Computed values

Task: estimate the r2SCAN+rVV10 result for the etch step (*Si)2(*SiH)Si(NH2) + H2O(g) + H2O(g) → (*Si)2Si(NH2)(OH) + *SiH2 + H2O(g) (H2O breaking the Si-Si dimer bond, with a second H2O as the proton's relay) on Si(100)-(2×1), with one NH2 and one H on each dimer, and every NH2 on the same side of the row (1.18 nm² cell).
Answer: zero-point correction to the co-adsorption energy of both molecules before reaction 0.17 eV and zero-point correction to the reaction energy (from the separated reactants to the separated products) 0.03 eV

Q: What does DFT-PBEsol give for the band of the O-H stretch of hydrogen-bonded OH bonded to Si (2 modes per cell) at the reacting site before the step Hf-O-H* + GaMe3 → Hf-O-GaMe2* + CH4 (earlier: HfCl4 binds at O-H and loses Cl as HCl, then H2O replaces the grafted group's Cl with OH, releasing HCl (three times)) on α-cristobalite SiO₂(101) with a single-silanol density of 4.9 nm⁻² (cell covering 1.6 square nanometres) (remark: not checked against measurements)?
A: The infrared intensity (per cell, field normal to the surface) is 530 km/mol.

Q: What does DD-RSH-CAM give for Al-site Sr (Sr_{Al}) in alpha-AlF₃ (remark: this charge state isn't settled)?
A: The distance from the Sr atom to its nearest neighbour, F (charge +3) is 2.19 Å, the displacement of the Sr atom from the lattice site (charge +3) is 1.18 Å, the distance from the Sr atom to its nearest neighbour, F (charge +2) is 2.20 Å, the displacement of the Sr atom from the lattice site (charge +2) is 0.90 Å, the distance from the Sr atom to its nearest neighbour, F (charge +1) is 2.22 Å and the displacement of the Sr atom from the lattice site (charge +1) is 0.90 Å.

Task: estimate the DFT-HSE06 result for a Li–Si defect pair (Li_{Ga}–Si_{Ga}) in wurtzite GaN (charge 0, spin 1/2, about Cs symmetry, nucleus: Ga with 4 N at 1.95 Å, 4.37 Å from the atom with the most spin, mean of 2 alike) (remark: the isotropic part lacks core polarization).
Answer: principal ⁶⁹Ga hyperfine value (smallest in size) -5.21 MHz, principal ⁶⁹Ga hyperfine value (middle in size) -7.49 MHz and principal ⁶⁹Ga hyperfine value (largest in size) -7.81 MHz

Task: estimate the DFT-r2SCAN result for an O atom (bonded to 3 Ga; 2.76 Å from the defect) at an O vacancy holding two H (charge +2; as one H on metal and a hydroxyl; the missing O was bonded to 1 In, 2 Ga and 1 Zn; nearest metals Ga at 1.8 Å, Ga at 2.3 Å, In at 2.4 Å, Zn at 2.8 Å and Ga at 3.4 Å) in amorphous In-Ga-Zn oxide (In:Ga:Zn = 2:3:1) (remark: not checked against measurements; a learned potential made the glass; without the cell's charged background, about 0.2 eV higher per unit of positive charge; with the core hole its sign may differ).
Answer: initial-state O 1s binding-energy shift (relative to its element's mean in the defect-free film) 0.73 eV and initial-state O 1s binding-energy shift (relative to the same atom without the defect) 0.26 eV

Q: What does PBEsol on r2SCAN geometries give for Pd impurity in ZrC [Fm3̄m, #225] (element-rich limits at μi = μi(pure element) or where a vacancy formation energy reaches zero, other compounds neglected) (remark: the same calculation in r2SCAN missed its lab check)?
A: The equilibrium activation energy of diffusion by C vacancies, from its most stable site (Zr-rich) is 2.86 eV and the equilibrium activation energy of diffusion by C vacancies, from its most stable site (C-rich) is 3.83 eV.

Task: estimate the ωB97M-V//ωB97X-D3(BJ) result for gaseous RhCl3F3 (remark: the doublet is spin-contaminated, so the true gap may be twice this; a ground state's spin is unsure; a species has a lower, rearranged form).
Answer: energy of the doublet relative to the quartet 2.6 kJ/mol

Q: What does rev-vdW-DF2 give for MoCl₄ adsorbed on Si-terminated Mo₃Si(110) precovered with 14.8 H per nm² (1.35 nm² of surface per periodic cell) (remark: this method missed its lab check on clean surfaces; an adsorbed state may be short-lived; it may split as it lands)?
A: The change in adsorption energy from the clean surface (positive if weaker) is 0.32 eV.